[r2SCAN with half a core hole] amorphous InGaZnO4, O atom (of a hydroxyl; neighbours Ga at 2.02 Å (which has 5 O), Zn at 2.02 Å (5 O), Ga at 2.08 Å (5 O); H at 0.970 Å; 0.97 Å from the defect) at interstitial H (charge +1; as a hydroxyl; nearest metals Ga at 2.4 Å, Ga at 2.7 Å, Zn at 2.7 Å, Ga at 2.8 Å and Ga at 3.2 Å) (remark: such values missed their lab check; a learned potential made the glass; includes a lasting rearrangement of the glass): O K-edge absorption onset shift relative to the same atom without the defect = 1.89 eV, change in oxygen K-edge X-ray absorption centroid energy from that of the same atom without the defect = 1.21 eV